When a free-standing (101) slab of polar orthorhombic (Pca21) HfO2 with 8 cation layers (polar axis c, positive face has 1 O swapped out for N and negative face gains an equal number of H⁺ per 36 Å² cell) is calculated with PBEsol on r2SCAN+rVV10 geometries (remark: not checked against measurements; sensitive to the arrangement of H), the E_vac at the face with positive polarisation charge referenced to E_vac at the face with negative polarisation charge is 0.71 eV.

We ran r2SCAN-D4//ωB97X-D3(BJ) on the gas-phase dissociative electron attachment e⁻ + SbH2Et → SbH2 + C2H5⁻ (remark: not checked against measurements) and found that its reaction threshold energy from thermochemistry at 0 K is 2.46 eV.

When gaseous LaBr3 (name: lanthanum tribromide) is calculated with ωB97X-D3(BJ), the distance from central La to ligand Br is 2.730 Å, the smallest bromine–lanthanum–bromine angle is 119 deg and the widest Br–La–Br angle is 120 deg.

When the reaction O-H* + MoCl5 → O-MoCl4* + HCl at a full inhibitor layer of hexafluoroacetylacetone (enol) (bound by Hhfac + OH* → C5HO2F6* + H2O; 2.7 per nm²) on amorphous Al2O3 film surface with an areal OH density of 7.2/nm² (slab cell with a surface area of 1.11 nm²) is calculated with r2SCAN+rVV10 (remark: not checked against measurements; one patch of a glass that a learned potential made; the slab has a lower form), the energy of the transition state with respect to the separated reactants is 1.61 eV, the ETS − EIS, with the adsorbed state as initial state (IS) is 2.11 eV, the change in transition-state energy due to the inhibitor (inhibited − uninhibited, most favorable site on each) is 2.93 eV, the reaction energy before product desorption, relative to the separated reactants is 1.16 eV and the ΔE, separated reactants → separated products is 0.79 eV.

When the C–H complex (C_O–H_i) in low quartz (SiO2) (charge 0, spin 1/2, about C1 symmetry, nucleus: O with 2 Si at 1.60 to 1.62 Å, 2.75 Å from the atom with the most spin) is calculated with HSE06, the oxygen-17 hyperfine interaction tensor eigenvalue closest to zero is -7.67 MHz, the ¹⁷O principal hyperfine coupling constant (middle by magnitude) is -7.81 MHz, the ¹⁷O A-tensor eigenvalue of largest magnitude is -17.3 MHz and the core-polarisation term of the isotropic ¹⁷O HFCC is 2.21 MHz.

When the etch step *IrF3 + *F → IrF4(g) (the Ir is an adatom, and takes F from the terrace) on F-covered Ir(111) (1.0 F atoms per nm² on the terrace) (A = 1.02 nm² per surface cell) is calculated with r2SCAN+rVV10 (remark: not checked against measurements), the reaction energy with the products still adsorbed is 0.53 eV and the reaction energy to the most stable adsorbed product state found is 0.47 eV.

We ran transition-state theory on rev-vdW-DF2//r2SCAN+rVV10 on the reaction Ta(NMe2)5 → C10H29N5Ta* + H* (by C-H scission; Ta(NMe2)5 = pentakis(dimethylamido)tantalum) on clean cobalt (0001) surface (in-plane cell area 0.84 nm², pressure of the gas 10 Pa) (remark: this method missed its lab check on sticking probabilities; assumes that the H is carried off; crowded by its periodic images) and found that its log10 of the net rate per site in s⁻¹ at 150 °C, ignoring competing reactions is 4.1, its log10 of the net rate per site in s⁻¹ at 250 °C, ignoring competing reactions is 4.1, its log10 of the net rate per site in s⁻¹ at 350 °C, ignoring competing reactions is 3.9 and its log10 of the net rate per site in s⁻¹ at 450 °C, ignoring competing reactions is 3.5.

We ran rev-vdW-DF2//r2SCAN+rVV10 on the etch step (*Si)2SiCl2 → the surface without it + SiCl2(g) (SiCl2 leaving; once the site has reacted with 1 HCl) on (2×1)-reconstructed Si(100) carrying one H on every dimer atom (A = 1.18 nm² per surface cell) (remark: not checked against measurements) and found that its reaction energy with the products still adsorbed is 2.58 eV.

When half-Heusler MgNiBi in F-43m ((110) top surface, current in that plane and perpendicular to [1-10], single crystal with fully diffuse surfaces) is calculated with r2SCAN + a Boltzmann size-effect model (remark: not checked against measurements; its bulk resistivity comes from a calculation that missed its lab check), the thin-film resistivity at 295 K and 5 nm thickness is 18.8 μΩ·cm, the thin-film resistivity at 295 K and 10 nm thickness is 14.7 μΩ·cm and the thin-film resistivity at 295 K and 20 nm thickness is 12.4 μΩ·cm.

We ran r2SCAN on polar orthorhombic (Pca21) Hf0.5Zr0.5O2 with Ca on 6.25% of the cation sites and Nb on 12.5% of the cation sites (stress-free, one quasi-random Hf13Zr13Nb4Ca2O64 cell, lowest unconstrained path found for polarization reversal in 32 formula units) (remark: not checked against measurements) and found that its barrier height for polarization switching is 33.0 meV per formula unit.

We ran HSE06 on r2SCAN geometries on an In atom (with a share of the trapped electrons; neighbours O at 2.11, 2.20, 2.20, 2.22 and 2.49 Å; nearest metal In at 2.84 Å; 2.12 Å from the defect) at an O vacancy (charge 0; the missing O was bonded to 3 In and 1 Ga; nearest metals In at 2.0 Å, In at 2.1 Å, In at 2.3 Å, Ga at 2.6 Å and In at 3.5 Å) in a-InGaZnO (In:Ga:Zn = 5:1:3) (remark: such values missed their lab check, which had only other elements; a learned potential made the glass; it may ionize in a larger cell; the sign means little, as η is near 1) and found that its ¹¹⁵In NQCC (C_Q) is -212 MHz and its asymmetry parameter of the nuclear quadrupole interaction is 0.85.

When a Cl atom (in Cl2MoO2; bonded to Mo) of reacted MoO2Cl2 (split into Cl2MoO (on Al and Ru) and O (on Al and Ru)) on bare RuAl(110) surface (surface coverage 1.00 nm⁻²) is calculated with PBEsol ΔSCF on r2SCAN+rVV10 geometries (remark: its lab check passed, but had no case like this; other products may be lower), the binding energy of the Cl 2p3/2 photoemission line (zero at the Fermi level, calibrated using one measured line) is 198.24 eV.